## Ba4Ge2O (P21/m)
SCAN+rVV10 results
electronic DOS in a window of about ±0.4 eV centered on the Fermi energy: 0.300 states/eV per atom

## CuMnSnSe4 (Imma, #74), Sn_Mn^{0}, supercell of 28 atoms
AM05 results
electronic DOS in a window of about ±0.4 eV centered on the Fermi energy: 0.323 states/eV per atom
spin polarisation in the vicinity of the Fermi level: -19.81 %
cell spin magnetic moment: 7.645 μB
maximum spin magnetic moment on a single atom: 3.590 μB

## V7Rh (Im-3m)
HSE results
electronic DOS in a window of about ±0.4 eV centered on the Fermi energy: 0.924 states/eV per atom

## AgSn5 (Fmmm)
optB86b-vdW results
electronic DOS in a window of about ±0.4 eV centered on the Fermi energy: 0.457 states/eV per atom

## Mg2Co2Ge (C2/m), As substituting for Ge, 1 in 6
AM05 results
electronic DOS in a window of about ±0.4 eV centered on the Fermi energy: 0.678 states/eV per atom
spin polarisation in the vicinity of the Fermi level: 0.03 %

## HfZrSeTe3 (Cm), Sb substituting for Te (site 2 of 3), 1 in 18
r²SCAN+D3(BJ)-ATM results
electronic DOS in a window of about ±0.4 eV centered on the Fermi energy: 0.190 states/eV per atom

## alpha′-Ag3In (Pm-3m), As substituting for In, 1 in 8
PBEsol+SOC results
electronic DOS in a window of about ±0.4 eV centered on the Fermi energy: 0.330 states/eV per atom

## Ti2Pt9In (P4/mmm, #123), In_Pt^{0} (site 2 of 4), supercell of 24 atoms
GGA-PBEsol results
electronic DOS in a window of about ±0.4 eV centered on the Fermi energy: 0.574 states/eV per atom

## L12 AuCu3 (Pm-3m, #221), Al_Cu, 1 in every 24 substituted
GGA-PBEsol results
remark: doubtful
electronic DOS in a window of about ±0.4 eV centered on the Fermi energy: 0.305 states/eV per atom

## ordered Si0.5Ge0.25Sn0.25 (R3m, #160)
GGA-PBEsol results
electronic DOS in a window of about ±0.4 eV centered on the Fermi energy: 0.063 states/eV per atom

## Mn4LiCo7Si4 (Immm, #71), near configuration
r²SCAN results
electronic DOS in a window of about ±0.4 eV centered on the Fermi energy: 0.331 states/eV per atom
spin polarisation in the vicinity of the Fermi level: 50.55 %
cell spin magnetic moment: 38.71 μB
maximum spin magnetic moment on a single atom: 3.363 μB
binding energy E_b of the defect pair (negative for attraction): -0.139 eV

## Zr2Ir3PtSi4 (P-4m2, #115), Zr_i^{0}, supercell of 30 atoms
r²SCAN results
electronic DOS in a window of about ±0.4 eV centered on the Fermi energy: 0.363 states/eV per atom

## Sr3Ca2Al5Sn (P-6m2, #187)
LAK results
electronic DOS in a window of about ±0.4 eV centered on the Fermi energy: 0.366 states/eV per atom

## NbMoCu2Al8 (P312, #149), v_Al^{0} (next to 6 Al, 3 Cu and 3 Nb), supercell of 36 atoms
r²SCAN results
electronic DOS in a window of about ±0.4 eV centered on the Fermi energy: 0.474 states/eV per atom

## Pd5CuSn2 (Pbam, #55), v_Cu^{0}, supercell of 32 atoms
GGA-PBEsol results
electronic DOS in a window of about ±0.4 eV centered on the Fermi energy: 0.330 states/eV per atom

## Sc5S6 (C2/m), Mo substituting for Sc (site 3 of 3), 1 in 15
r²SCAN+rVV10 results
electronic DOS in a window of about ±0.4 eV centered on the Fermi energy: 0.367 states/eV per atom

## SrCu3 (C2/m, #12), Ca_Sr (20-fold site), 1 in every 9 substituted
HSEsol results
electronic DOS in a window of about ±0.4 eV centered on the Fermi energy: 0.353 states/eV per atom

## WFeCo2 (P4/mmm, #123), Ru_Fe, 1 in every 8 substituted
MS-B86bl results
electronic DOS in a window of about ±0.4 eV centered on the Fermi energy: 0.679 states/eV per atom

## Sr3InO (Pm-3m, #221), Sn_In, 1 in every 7 substituted
vdW-DF2 results
remark: doubtful: the average over energy may be far from the value at the Fermi level itself, and can even change the other way
electronic DOS in a window of about ±0.4 eV centered on the Fermi energy: 0.635 states/eV per atom

## Ac4CoCl5 (C2/m, #12)
GGA-PBEsol results
electronic DOS in a window of about ±0.4 eV centered on the Fermi energy: 0.426 states/eV per atom

## Ca3Sn5 (Cmcm, #63)
LAK results
electronic DOS in a window of about ±0.4 eV centered on the Fermi energy: 0.353 states/eV per atom

## PdPtSn (P-62m, #189), Ag_Pt, 1 in every 9 substituted
r²SCAN+rVV10 results
electronic DOS in a window of about ±0.4 eV centered on the Fermi energy: 0.234 states/eV per atom

## Cu2PSe4 (I-42m), Te substituting for Se, 1 in 20
HSE results
electronic DOS in a window of about ±0.4 eV centered on the Fermi energy: 0.543 states/eV per atom

## ScNi2P2 (P-3m1, #164), Zr_Sc, 1 in every 6 substituted
optPBE-vdW results
electronic DOS in a window of about ±0.4 eV centered on the Fermi energy: 0.705 states/eV per atom

## Hf3ZrTi2Ni2 (I4mm)
r²SCAN results
electronic DOS in a window of about ±0.4 eV centered on the Fermi energy: 1.055 states/eV per atom
energy relative to the composition-weighted average of Hf2TiNi and Zr2TiNi in their P4/mmm forms: 0.069 meV/atom

## Mo2NiAl5 (P4/mmm)
HSE results
electronic DOS in a window of about ±0.4 eV centered on the Fermi energy: 0.376 states/eV per atom

## La2CuZn4Al3 (P-4m2), neutral Zn vacancy (site 3 of 3), 30-atom cell
r²SCAN+SOC results
electronic DOS in a window of about ±0.4 eV centered on the Fermi energy: 0.486 states/eV per atom

## W7Mo5 (Cmmm)
HSE results
electronic DOS in a window of about ±0.4 eV centered on the Fermi energy: 0.403 states/eV per atom

## Mo3Rh5 (Amm2, #38), v_Rh^{0} (site 3 of 3), supercell of 32 atoms
HISS results
electronic DOS in a window of about ±0.4 eV centered on the Fermi energy: 0.546 states/eV per atom

## Rh3Ni2CuAl6 (C2/m, #12)
HSE results
electronic DOS in a window of about ±0.4 eV centered on the Fermi energy: 0.321 states/eV per atom

## Y2Sc2CSb2 (I4/mmm, #139), Bi_Sb, 1 in every 10 substituted
HSE results
electronic DOS in a window of about ±0.4 eV centered on the Fermi energy: 0.618 states/eV per atom

## 6R-TaS2, Al_Ta (site 2 of 2), 1 in every 8 substituted
TM results
electronic DOS in a window of about ±0.4 eV centered on the Fermi energy: 0.396 states/eV per atom